Simulation summary

In-Zn-O in the amorphous phase (In:Zn at. ratio 1:2), O atom (bonded to 1 In and 3 Zn; 3.02 Å from the defect) at interstitial H (charge -1; as H on metal; nearest metals Zn at 1.6 Å, Zn at 1.8 Å, Zn at 2.3 Å, Zn at 3.1 Å and In at 3.3 Å)
functional: r2SCAN
remark: such values missed their lab check; a learned potential made the glass; usually not the lowest form at this charge; includes a lasting rearrangement of the glass
¹⁷O NMR quadrupolar coupling parameter C_Q: -1.54 MHz
quadrupolar asymmetry: 0.63

amorphous oxide with a metal composition of In:Ga:Zn = 2:1:1, O atom (bonded to 2 In, 1 Ga and 1 Zn; 3.82 Å from the defect) at interstitial H (charge +1; as a hydroxyl; nearest metals Zn at 2.5 Å, In at 2.6 Å, In at 2.7 Å, In at 2.9 Å and In at 3.2 Å)
functional: HSE06 on r²SCAN geometries
remark: such values missed their lab check; a learned potential made the glass
¹⁷O NMR quadrupolar coupling parameter C_Q: 3.45 MHz

non-crystalline InGaZnO4 formed by cooling at 3 kelvin per picosecond, O atom (bonded to 1 In, 1 Ga and 1 Zn at 1.80 to 2.09 Å), defect-free quenched configuration #2
functional: r²SCAN with semicore states
remark: such values missed their lab check; a learned potential made the glass
¹⁷O NMR quadrupolar coupling parameter C_Q: 4.41 MHz

amorphous oxide with a metal composition of In:Ga:Zn = 10:1:1, O atom (bonded to 4 In; 3.03 Å from the defect) at interstitial H (charge -1; as a hydroxyl; nearest metals Zn at 2.3 Å, Ga at 2.4 Å, In at 2.6 Å, In at 2.6 Å and In at 2.9 Å)
functional: LAK on r²SCAN geometries
remark: such values missed their lab check; a learned potential made the glass; it may ionize in a larger cell; metals trap two of the electrons, and in HSE06 such forms are almost never as stable as charge +1; includes a lasting rearrangement of the glass
¹⁷O NMR quadrupolar coupling parameter C_Q: 1.85 MHz

amorphous oxide with a metal composition of In:Ga:Zn = 1:4:1, O atom (bonded to 2 Ga and 1 Zn at 1.84 to 2.01 Å), defect-free quenched configuration #2
functional: HSE06 on r²SCAN geometries
remark: such values missed their lab check; a learned potential made the glass
¹⁷O NMR quadrupolar coupling parameter C_Q: 5.46 MHz

amorphous oxide with a metal composition of In:Ga:Zn = 2:1:3, O atom (bonded to 1 Ga and 3 Zn; 3.25 Å from the defect) at interstitial H (charge +1; as a hydroxyl; nearest metals Zn at 2.3 Å, In at 2.3 Å, Zn at 2.4 Å, Ga at 2.7 Å and Zn at 3.0 Å)
functional: HSE06 on r²SCAN geometries
remark: such values missed their lab check; a learned potential made the glass
¹⁷O NMR quadrupolar coupling parameter C_Q: -2.15 MHz

amorphous oxide with a metal composition of In:Ga:Zn = 4:2:3, O atom (bonded to 2 In and 1 Zn at 1.91 to 2.06 Å), defect-free quenched configuration #3
functional: r²SCAN with semicore states
remark: such values missed their lab check; a learned potential made the glass
¹⁷O NMR quadrupolar coupling parameter C_Q: 4.82 MHz

amorphous oxide with a metal composition of In:Ga:Zn = 1:3:2, O atom (bonded to 3 Ga; 3.60 Å from the defect) at interstitial H (charge +1; as a hydroxyl; nearest metals Zn at 2.4 Å, In at 2.5 Å, In at 2.8 Å, Ga at 2.9 Å and Zn at 2.9 Å)
functional: HSE06 on r²SCAN geometries
remark: such values missed their lab check; a learned potential made the glass
¹⁷O NMR quadrupolar coupling parameter C_Q: 4.47 MHz